Interstitial B in amorphous Hf2Si2O5N2 was studied in HSE (remark: this method missed its lab check in oxides; a learned potential made the glass; only 3 of 6 sites gave a value), where its standard deviation of the vertical +1 → +2 trap level above the valence band edge, taken over sites equals 0.80 eV.

The P_O defect in amorphous O₇₁.₄₃Ta₂₈.₅₇ was studied in HSE (remark: this method missed its lab check; a learned potential made the glass), where its standard deviation of the vertical 0 → +1 trap level above the valence band edge, taken over sites equals 0.73 eV, its standard deviation of the vertical 0 → -1 trap level above the valence band edge, taken over sites equals 0.28 eV and its standard deviation of the vertical -1 → 0 trap level above the valence band edge, taken over sites equals 0.33 eV.